DFT results

In experiments on As2O5 (P212121), the cohesive energy is 4.32 eV per atom. In experiments on As2O5 (phase not stated), the density is 4.32 g/cm³ (amorphous powder). r²SCAN predicts that As2O5 in P212121 has a crystal density of 4.45 g/cm³, a formation energy with respect to competing phases of -144 meV/atom and a cohesive energy (E$_{coh}$) of 4.06 eV per atom. HSE gives As$_{7}$NaRb$_{2}$ in P1, No. 1 a calculated minimum direct band gap of 2.23 eV. r²SCAN predicts that Na2ZnS2 in Ibam has an atomic volume of 21 A^3/atom. r2SCAN+rVV10 predicts that KAs2 in C2/m has a crystal density of 3.66 g/cm³, a formation energy with respect to competing phases of 10 meV/atom and a cohesive energy (E$_{coh}$) of 2.81 eV per atom. r²SCAN gives BCo$_{3}$O$_{5}$ in P2/m, No. 10 a net spin moment of 0.3 μB/atom. r2SCAN+U predicts that F$_{4}$MnNi in P2/c, No. 13 has a maximum magnetic moment on an individual atom of 4.24 Bohr magnetons, a saturation magnetic polarisation J$_{s}$ of 0.49 T and a ferromagnetic stabilization energy relative to the lowest competing magnetic order of -26 meV per magnetic atom. r²SCAN gives CaPt2Zn3 in Cmcm an enthalpy of formation of -0.6 eV per atom. r2SCAN+rVV10 gives calcium-intercalated graphite (C$_{6}$Ca) a crystal density of 2.59 g/cm³, a cohesive energy (E$_{coh}$) of 7.00 eV per atom and a total density of states (TDOS) at E$_{F}$ of 0.20 per eV per atom. r2SCAN+rVV10 gives Br$_{6}$CuRb$_{2}$Rh in C2/m, No. 12 an enthalpy of formation of -1.1 eV per atom. r²SCAN gives Cr$_{2}$O$_{5}$V in Cc, No. 9 an enthalpy of formation of -2.5 eV per atom. HSE gives Cs$_{2}$I$_{7}$Ta in Fm-3m, No. 225 a calculated E$_{g}$ of 0.8 eV. HSE predicts that K$_{4}$O$_{4}$Pb in P-42$_{1}$c, No. 114 has a calculated minimum direct band gap of 3.18 eV. Experiment gives MgFe2O4 (magnesioferrite, Fd-3m) a formation enthalpy of -1440 kJ/mol (298 K). r²SCAN predicts that inverse spinel magnesium ferrite in Imma, No. 74 has an enthalpy of formation of -2.1 eV per atom. r²SCAN gives Al$_{3}$C$_{3}$Lu in P6$_{3}$/mmc, No. 194 a net spin moment of 0.0 μB/atom. r2SCAN+D4 gives B$_{2}$H$_{2}$S$_{3}$ in P-1, No. 2 a net spin moment of 0.0 μB/atom. As measured, TiO2 (phase not stated) has a density of 4.2 g/cm³ (300 K). r2SCAN+U gives titanium dioxide in Im-3m, No. 229 a crystal density of 1.54 g/cm³ and a formation energy with respect to competing phases of 158 meV/atom. r²SCAN gives KSbTe$_{2}$Y$_{2}$ in P-3m1, No. 164 a crystal density of 4.88 g/cm³, a formation energy with respect to competing phases of 7 meV/atom and a cohesive energy (E$_{coh}$) of 4.27 eV per atom. r²SCAN predicts that GaLi$_{2}$Mn$_{2}$Te$_{5}$ in C2/m, No. 12 has an atomic volume of 30 A^3/atom. r2SCAN+rVV10 predicts that K$_{4}$O$_{4}$TeW in Pm, No. 6 has an enthalpy of formation of -2.0 eV per atom. r2SCAN+rVV10 predicts that LaOsSi in P4/nmm, No. 129 has an enthalpy of formation of -0.7 eV per atom. r²SCAN gives MgN$_{2}$Zr in R-3m, No. 166 a crystal density of 5.21 g/cm³ and a formation energy with respect to competing phases of 12 meV/atom. r²SCAN gives Be$_{2}$LiO$_{4}$Y in I-4, No. 82 a modulus of rigidity of 76 GPa and an E-modulus of 196 GPa. HSE predicts that Cu$_{8}$Na$_{2}$Se$_{5}$ in P3m1, No. 156 has a net spin moment of 0.0 μB/atom. r²SCAN predicts that Co$_{15}$Li$_{2}$Y$_{2}$ in C2/m, No. 12 has a crystal density of 7.33 g/cm³, a formation energy with respect to competing phases of 42 meV/atom, a cohesive energy (E$_{coh}$) of 4.36 eV per atom and a total density of states (TDOS) at E$_{F}$ of 0.67 per eV per atom. r²SCAN predicts that CaMgAsH in P4/nmm has a high-frequency dielectric constant ε$_{∞}$ (r2SCAN) of 7.41. GGA-PBE gives C$_{2}$Ru$_{2}$Sr in I4/mmm, No. 139 a net spin moment of 0.0 μB/atom. r²SCAN predicts that CsNaO$_{3}$Sn in Cmcm, No. 63 has a net spin moment of 0.0 μB/atom. r2SCAN+D4 gives C$_{5}$Cl$_{8}$N$_{4}$ in P-4, No. 81 an atomic volume of 23 A^3/atom. r²SCAN predicts that LaRu$_{3}$Si$_{2}$ in P6/mmm, No. 191 has a modulus of rigidity of 109 GPa and an E-modulus of 273 GPa. r²SCAN predicts that LuThN2 in I41/amd has a net spin moment of 0.0 μB/atom. G0W0@HSE06 gives P$_{2}$S$_{6}$Sn in R3, No. 146 (start: HSE06) a minimum direct G0W0 band gap (HSE06 starting point) of 2.76 eV and a G0W0 offset of the lowest direct gap above the band gap (HSE06 starting point) of 0.24 eV. HSE gives Ta2NbCl7 in I4/mmm a calculated minimum direct band gap of 1.21 eV.